Task: estimate the optB86b-vdW on r²SCAN geometries result for a vanadium dopant on a titanium site in N2TaTi (space group I41/amd) (an ordered alloy) (remark: not checked against measurements).
Answer: solution energy (against bulk V and bulk Ti) 1.69 eV

Task: estimate the PW6B95-D3(BJ)//ωB97X-D3(BJ) result for the gas-phase ligand exchange Cu(acac)2 + Si2H6 → CuH(acac) + CH3C(O)CHC(CH3)OSiH2SiH3 (acac: acetylacetonate) (remark: not checked against measurements; the saddle lies below the separated products; a lower saddle may exist).
Answer: activation enthalpy at 298 K (from separated reactants, doublet path) 71.5 kJ/mol

Task: estimate the HSE06 result for a calcium dopant on an aluminum site paired with a zinc dopant on an aluminum site (Ca(Al)–Zn(Al)) in w-AlN (in its lowest form at each charge) (remark: not checked against measurements).
Answer: transition level above valence band (0/-1) 0.91 eV, pressure coefficient of the transition level's height above the valence band (0/-1) 2 meV/GPa and pressure coefficient of the transition level's depth below the conduction band (0/-1) 42 meV/GPa

Task: estimate the optB88-vdW//rev-vdW-DF2 result for the reaction CHCHO* → C2H2* + O* on Rh(100) (remark: the same calculation in rev-vdW-DF2 missed its lab check).
Answer: activation barrier from the adsorbed reactant 1.14 eV

Q: What does r²SCAN+rVV10 give for the band of the Ga-O stretch of OH bonded to Ga (mixed with the Sn-O stretch of O bonded to Ga, In and Sn; Ga-O stretch of O bonded to Ga, In and Sn; 2 modes per cell) at the reacting site after the step O-SnMe3* + H2O → O-SnMe2(OH)* + CH4 (earlier: SnMe4 binds at O-H and loses Me as CH4) on a-InGaZnO4 with 6.9 surface OH sites per nm² (1.2 nm² cell) (remark: such values missed their lab check in r2SCAN+rVV10; one small patch, and a learned potential made the glass; the product may have lower forms)?
A: The harmonic wavenumber of the band's lowest mode is 657 cm-1 and the harmonic wavenumber of the band's highest mode is 663 cm-1.

Q: What does rev-vdW-DF2 give for a bilayer of PtSSe (S-Pt-Se from the bottom) on PtSSe (Se-Pt-S from the bottom) sliding from AcB CaB to AcB AbC stacking (sites lettered from the bottom, anions in capitals) (remark: not checked against measurements)?
A: The lattice constant (fixed at the lone layer's) is 3.628 Å, the change in the electrostatic potential step (vacuum above minus below) is 199.1 mV, the switchable 2D polarization (half the magnitude of the change in the vertical dipole per area) is 0.881 pC/m, the 2D elastic constant C11 of one layer is 76.7 N/m and the 2D elastic constant C12 of one layer is 20.9 N/m.

Q: What does r2SCAN give for NiSi2 (space group Fm-3m) (fluorite-type structure, in tension along [100], other stresses relaxed) (remark: past the first instability in r2SCAN)?
A: The transverse strain (along [010], at 55% tensile strain) is -10.6 %, the transverse strain (along [010], at 57.5% tensile strain) is -10.8 %, the transverse strain (along [010], at 60% tensile strain) is -10.8 %, the transverse strain (along [010], at 62.5% tensile strain) is -11.0 %, the transverse strain (along [010], at 65% tensile strain) is -11.1 % and the transverse strain (along [010], at 67.5% tensile strain) is -11.2 %.

Q: What does r²SCAN with half a core hole give for the O atom (of those within 4 Å) whose 1s level changes most at an O vacancy (charge 0) in amorphous multicomponent oxide with In, Ga and Zn cations in a mole ratio of 2:1:2 (remark: such values missed their lab check; a learned potential made the glass; some sites may ionize in a larger cell; some sites include a lasting rearrangement of the glass)?
A: The onset of the O K-edge absorption (where the cross-section reaches 0.25 Mb, with 1 eV broadening, calibrated to ZnO's measured peak, mean over 27 sites) is 531.70 eV, the onset of the O K-edge absorption (where the cross-section reaches 0.25 Mb, with 1 eV broadening, calibrated to ZnO's measured peak, lowest of 27 sites) is 530.72 eV, the onset of the O K-edge absorption (where the cross-section reaches 0.25 Mb, with 1 eV broadening, calibrated to ZnO's measured peak, highest of 27 sites) is 532.74 eV, the scatter (1σ) of the onset of the O K-edge absorption (over 27 sites) is 0.52 eV and the onset of the O K-edge absorption (where the cross-section reaches 0.25 Mb, with 1 eV broadening, calibrated to ZnO's measured peak, mean over the 5 sites where it's bonded to 2 In, 1 Ga and 1 Zn) is 531.54 eV.